According to PBEsol, monoclinic Br4 Ca1 K2 (No. 12) has a mean atomic volume of 32.8 Å^3/atom.
According to r²SCAN, RbVBr6 (C2/m) has a mean atomic volume of 34.4 Å^3/atom.